Computed values

crystal, space group, method, result
Hg4SSe2Te, P4/mmm, PET-OMat-S (machine-learned potential), shear modulus (Hill average) 17.68 GPa; Young's modulus (Hill average) 47.19 GPa; elastic constant C11 71.91 GPa; elastic constant C12 35.73 GPa; elastic constant C13 34.27 GPa; elastic constant C33 76.06 GPa
HfTi2O, Cmmm, PET-OMAD-S (machine-learned potential), shear modulus (Hill average) 77.22 GPa; Young's modulus (Hill average) 195.0 GPa; Poisson's ratio (Hill average) 0.263; longitudinal speed of sound in a polycrystal 5.307 km/s; transverse speed of sound in a polycrystal 3.011 km/s; elastic Debye temperature 412.1 K
Cd4Se2STe, Pm, PET-OMat-S+D3(BJ) (machine-learned potential), shear modulus (Hill average) 12.85 GPa; Young's modulus (Hill average) 35.42 GPa; highest zone-centre vibration of the computed cell 256.4 cm⁻¹; energy of mixing from Cd4Se3Te and Cd4S3Te in the Pm structure 4.763 meV/atom; Poisson's ratio (Hill average) 0.378; longitudinal speed of sound in a polycrystal 3.466 km/s
MgCuPdAu, Pmmm, PET-OMAD-S (machine-learned potential), shear modulus (Hill average) 54.19 GPa; Young's modulus (Hill average) 142.8 GPa; Poisson's ratio (Hill average) 0.317; longitudinal speed of sound in a polycrystal 4.276 km/s; transverse speed of sound in a polycrystal 2.212 km/s; elastic Debye temperature 301.2 K
Ti2IrRh3Sn2, C222, PET-MAD-S 1.6 (machine-learned potential), shear modulus (Hill average) 73.60 GPa; Young's modulus (Hill average) 194.6 GPa; highest zone-centre vibration of the computed cell 286.9 cm⁻¹; energy of mixing from TiRh2Sn and TiIr2Sn in the I4/mmm structure 0.117 meV/atom; Poisson's ratio (Hill average) 0.322; longitudinal speed of sound in a polycrystal 5.030 km/s
KRb3Zn2Se4, Cm, DFT-PBEsol, shear modulus (Hill average) 9.83 GPa; Young's modulus (Hill average) 25.68 GPa; highest zone-centre vibration of the computed cell 220.6 cm⁻¹; energy of mixing from K2ZnSe2 and Rb2ZnSe2 in the Ibam structure 2.263 meV/atom; Poisson's ratio (Hill average) 0.306; longitudinal speed of sound in a polycrystal 2.964 km/s
CsKRb2Mg4Sb4, I4mm, PET-OMAD-S (machine-learned potential), shear modulus (Hill average) 13.02 GPa; Young's modulus (Hill average) 32.27 GPa; highest zone-centre vibration of the computed cell 257.8 cm⁻¹; energy of mixing from CsRbMg2Sb2 and KRbMg2Sb2 in the P4mm structure 1.312 meV/atom; Poisson's ratio (Hill average) 0.239; longitudinal speed of sound in a polycrystal 3.136 km/s
Hg2ZnSTe2, Cm, DFT-PBEsol, shear modulus (Hill average) 17.76 GPa; Young's modulus (Hill average) 47.60 GPa; Poisson's ratio (Hill average) 0.340; longitudinal speed of sound in a polycrystal 3.188 km/s; transverse speed of sound in a polycrystal 1.568 km/s; elastic Debye temperature 170.8 K